First-principles data

- TiNb₂Mo₄Ag (space group C2/m): HSE06 hybrid DFT (remark: doubtful: the average over energy may be far from the value at the Fermi level itself, and can even change the other way) DOS near E_F (about ±0.4 eV) 0.750 states/eV per atom
- Pt2Sn3 (space group P63/mmc): r2SCAN meta-GGA DOS near E_F (about ±0.4 eV) 0.307 states/eV per atom
- Y₈GaGe₃Te₄ (space group R3̄m): r2SCAN meta-GGA DOS near E_F (about ±0.4 eV) 0.393 states/eV per atom
- 1T-titanium diselenide (space group P3̄m1), substitutional Lu impurity at the Ti site (LuTi), with 25% lutetium: rMS-RPBEl DOS near E_F (about ±0.4 eV) 0.269 states/eV per atom